DFT results

Within DD-PBE0 on HSE06 geometries, the vacancy-Se pair (V_Ga–Se_As) in GaAs (charge state 0, S = 1, approximately Cs symmetry) (remark: the ground state is unsure) is found to have a net spin on all the As atoms of 1.67 electrons, a net spin on all the Ga atoms of 0.31 electrons and a net spin on all the Se atoms of 0.02 electrons.